| formula | system | theory | Pt-Cl distance (bond that the reaction breaks) [Å] | Pt-Cl Mayer bond order (bond that the reaction breaks) | H-O distance (bond that the reaction breaks) [Å] | H-O Mayer bond order (bond that the reaction breaks) | Pt-O distance (bond that the reaction forms) [Å] | Pt-O Mayer bond order (bond that the reaction forms) |
|---|---|---|---|---|---|---|---|---|
| transition state for the protolysis reaction PtCl2(CO)2 + CH3C(O)OH → Pt(CH3C(O)O)Cl(CO)2 + HCl in the gas phase | singlet pathway, elementary step 2 of 2 | ωB97X-D3(BJ) | 3.10 | 0.20 | 1.24 | 0.41 | 2.02 | 0.53 |